Calculated properties

| Crystal | Symmetry | Case | Theory | Remark | Result |
|---|---|---|---|---|---|
| Np2NSb | R-3m | C(N), 25% C doping | PBEsol | - | cell length a 3.297 Å; lattice parameter c 24.29 Å; ⟨d⟩ from the doped site to its 6 NNs 2.395 Å; relative change in volume per atom -0.422 % |
| ZrNbCN | Pmm2 | neutral Nb vacancy (next to 4 C and 2 N), 32-atom cell, from the pure elements | r2SCAN | - | formation energy 4.0 eV |
| CoPtNiAl intermetallic | Cm | Sn(Al), substitution level 1/9 | PBEsol+DMFT | - | largest long-lived d-shell local moment in the paramagnetic state 0.782 Bohr magnetons; max. d-shell μ_inst 1.579 Bohr magnetons |
| BaCaNi intermetallic | P21/m | - | PET-OMat-S (machine-learned potential) | without LO-TO splitting | maximum zone-center phonon frequency (no LO-TO splitting) 179 cm⁻¹ |
| Sc7Si2Te2 | Imm2 | P(Te) (7-fold site), substitution level 1/6 | r2SCAN | - | energy of substitution -0.4 eV |
| Ti5InBi2 | C2/c | neutral In-on-Bi antisite, 32-atom cell | HSE12s | - | density of states within about 0.4 eV of the Fermi energy 0.605 states/eV per atom |
| zirconium tantalum tungsten carbide (ZrTa2WC4) | R3m | - | r2SCAN | - | volume per atom 11 Å³ per atom |
| MgV2HfO6 | R3 | Sb substituting for Hf, 1 in 4 | HSE06 | doubtful | calculated width of the largest electronic gap close to E_F 1.165 eV |
| zirconium titanium vanadium nitride (ZrTiVN3) | P3m1 | - | PET-OMAD-S (machine-learned potential) | - | bulk modulus B_0 263 GPa |
| CaPb15Se16 | Im-3m | - | ωB97X | - | calculated width of the largest electronic gap close to E_F 4.486 eV; calculated energy separation between the highest filled and lowest empty states 4.486 eV |
| Al4P2AsSb | I-4 | neutral P vacancy (site 1 of 2), 40-atom cell, from the pure elements | PBEsol | - | formation energy 3.2 eV |
| InGa2 | Fd-3m | - | BEEF-vdW | doubtful | density of states within about 0.4 eV of the Fermi energy 0.489 states/eV per atom |
| palladium tin selenide (Pd5SnSe) | P4/mmm | - | r2SCAN | - | density of states within about 0.4 eV of the Fermi energy 0.541 states/eV per atom |
| scandium platinum copper silicide (Sc2Pt3CuSi4) | P-4m2 | Pt(Sc) (q = 0), 40-atom supercell, elemental reference states | PBEsol | - | formation energy 2.4 eV |
| Sc3Zn8Al intermetallic | R3m | Sn(Al), substitution level 1/4 | LDA | doubtful: it includes the strain energy of another functional's geometry | energy of substitution 0.2 eV |
| Au5CuNi3 intermetallic | Fmm2 | - | SevenNet-0 (machine-learned potential) | doubtful: it relaxed to a cell whose proportions differ from the given one's by over 8% | ΔE_f 0.1 eV atom⁻¹ |
| tungsten thallium silicide (W9Tl2Si16) | P1 | close dopant pair | PET-MAD-S 1.6 (machine-learned potential) | - | pair interaction energy (negative = attractive) -0.437 eV |
| Pt4Cu3 intermetallic | I4/mmm | (100) facet, 5.4 Å thick layer | r2SCAN | - | ⟨d_NN⟩ 2.556 Å; film thickness measured between the outermost atomic centers 7.049 Å; separation of the closest pair of atoms 2.456 Å |
| Sc8Ir2CuAu3In2 | Pm | - | HSE06 | - | density of states within about 0.4 eV of the Fermi energy 0.464 states/eV per atom; energy of mixing ΔE_mix (reference states: Sc4IrCu2In and Sc4IrAu2In, both in space group R-3m) 0.905 meV per atom |
| magnesium platinum palladium germanide (MgPtPdGe) | F-43m | - | HSE06 | - | calculated bandgap 0.0 eV |
| CaPdIn4 intermetallic | P21/m | V(Pd) (q = 0), cell size N_atoms = 24 | HSE06 | - | density of states within about 0.4 eV of the Fermi energy 0.334 states/eV per atom |
| calcium nickel arsenide (Ca6NiAs2) | P-62m | - | r2SCAN | - | density of states within about 0.4 eV of the Fermi energy 0.497 states/eV per atom |
| Sr2O5I | C2 | (001) surface, 11.3 Å film | BEEF-vdW | - | density of states within about 0.2 eV of the Fermi energy 0.483 states/eV per atom |
| barium palladium silicide (BaPd6Si4) | P-6m2 | V(Pd) (q = 0) (11-fold site), cell size N_atoms = 33 | PBEsol | - | density of states within about 0.4 eV of the Fermi energy 0.425 states/eV per atom |
| niobium(IV) selenide (NbSe2) | P63/mmc | In(Nb) (site 2 of 2), substitution level 1/12 | rev-vdW-DF2 | doubtful: it includes the strain energy of another functional's geometry | energy of substitution 3.1 eV |
| Nb5IrRh4 | P4/mmm | (110) surface, 6.0 Å film | HSE06 | - | calculated bandgap 0.0 eV |
| PtCu2Al intermetallic | C2/m | (010) facet, 6.9 Å thick layer | r2SCAN | - | ⟨d_NN⟩ 2.496 Å; film thickness measured between the outermost atomic centers 5.601 Å; separation of the closest pair of atoms 2.452 Å |
| BaRhAg2In4 intermetallic | R-3m | (11-20) facet, 9.2 Å thick layer | HSE06 | - | work function 3.6 eV |
| strontium rhodium cobalt silicide (Sr2RhCoSi2) | P-4m2 | - | PBEsol | - | density of states within about 0.4 eV of the Fermi energy 0.544 states/eV per atom; polycrystalline shear modulus in the Voigt-Reuss-Hill approximation 30.41 GPa; Hill-averaged Young's modulus 72.30 GPa; single-crystal elastic constant C11 124.0 GPa; single-crystal elastic constant C12 38.34 GPa; single-crystal elastic constant C13 20.48 GPa |
| NiSnO3 | R3c | - | r2SCAN | - | cell length a 5.216 Å; lattice parameter c 14.00 Å |
| nickel tin antimonide (Ni3Sn2Sb) | Cmcm | (100) facet, 5.9 Å thick layer | EV93 | doubtful | density of states within about 0.2 eV of the Fermi energy 0.485 states/eV per atom |
| Sb4P2TeS3 | Cm | - | HSE06+D3 | - | average distance from P to its 3 nearest neighbors 2.467 Å |